DFT results

tetragonal MgPr2Si2 (110) in P4/mbm, tetragonal by DFT (r2SCAN) → surface energy γ 1.2 J/m2
hexagonal Ga2Ir3Y (20-21) in P6/mmm, hexagonal by DFT (r2SCAN) → surface energy γ 1.6 J/m2
hexagonal HfSc (11-22) in P-6m2, hexagonal by DFT (PBEsol) → surface energy γ 1.8 J/m2
orthorhombic O7Sr3Zr2 (001) in Fmm2, orthorhombic by DFT (r2SCAN) → surface energy γ 1.1 J/m2
Sc2AlSi2 in P4/mbm, (301) surface by DFT (r2SCAN) → surface energy γ 1.4 J/m2
monoclinic AsEuKSe3 (100) in P21/c, monoclinic by r²SCAN+rVV10 → surface energy γ 0.3 J/m2
Tl2HgSnTe4 in I-42m, (100) surface by DFT (r2SCAN) → surface energy γ 0.2 J/m2
orthorhombic GeO4Si (010) in Cmmm, orthorhombic by DFT (r2SCAN) → surface energy γ 1.3 J/m2
ZnBeO2 in I-42d, (102) surface by r²SCAN+rVV10 → surface energy γ 1.5 J/m2
tetragonal SSr2Te (001) in P4/mmm, tetragonal by r²SCAN+rVV10 → surface energy γ 0.4 J/m2
PrPdCd in P-62m, (20-21) surface by DFT (r2SCAN) → surface energy γ 1.0 J/m2
chalcopyrite-type silver iron sulfide (101) by DFT (r2SCAN) → surface energy γ 0.9 J/m2
orthorhombic Co4P4Sc3 (011) in Immm, orthorhombic by DFT (r2SCAN) → surface energy γ 1.6 J/m2
Zr4GaC2 in P63/mmc, (20-21) surface by DFT (r2SCAN) → surface energy γ 1.9 J/m2
Zr3Si in P42/n, (510) surface by DFT (r2SCAN) → surface energy γ 1.9 J/m2
trigonal BaMg2O3 (11-21) in P-3m1, trigonal by DFT (r2SCAN) → surface energy γ 0.2 J/m2
monoclinic Ag7Bi8Cl40K8Li (10-1) in C2, monoclinic by DFT (r2SCAN) (remark: perhaps lowered by a distortion) → surface energy γ 0.2 J/m2
orthorhombic Mg2Rh3Si (110) in Cmmm, orthorhombic by DFT (r2SCAN) → surface energy γ 1.9 J/m2
orthorhombic Au3K2 (001) in Immm, orthorhombic by DFT (r2SCAN) → surface energy γ 0.3 J/m2
PtAs2 in Pa-3, (100) surface by DFT (r2SCAN) → surface energy γ 1.2 J/m2
hexagonal InLaNi (11-20) in P-62m, hexagonal, NSP calculation by DFT (r2SCAN) → surface energy γ 1.1 J/m2
hexagonal tungsten dinitride (WN2) in P6422, hexagonal, (10-12) surface plane by DFT (r2SCAN) (remark: may be polar) → surface energy γ 1.4 J/m2
orthorhombic Ir5Mo3 (102) in Amm2, orthorhombic by DFT (r2SCAN) → surface energy γ 3.2 J/m2
LiNbO3-type O3PbZn (01-12) by r²SCAN+rVV10 (remark: may be polar) → surface energy γ 1.5 J/m2
tetragonal AlAuSe2 (201) in P42/m, tetragonal by r²SCAN+rVV10 → surface energy γ 0.4 J/m2
antiperovskite CdNNi3 (100), NSP calculation by DFT (r2SCAN) → surface energy γ 1.5 J/m2
MgZn2-type BaMg2 (0001) by DFT (r2SCAN) → surface energy γ 0.6 J/m2
MoSi in P4/nmm, (110) surface by DFT (PBEsol) → surface energy γ 2.4 J/m2
K2CuP in Cmcm, (110) surface by DFT (r2SCAN) → surface energy γ 0.4 J/m2
ScZr2Sb in P42/mmc, (111) surface by DFT (r2SCAN) → surface energy γ 1.3 J/m2
Ir2Si in Pnma, (111) surface by DFT (LDA) → surface energy γ 2.7 J/m2
Sm2Ir3Ga9 in Cmcm, (010) surface by DFT (r2SCAN) → surface energy γ 1.4 J/m2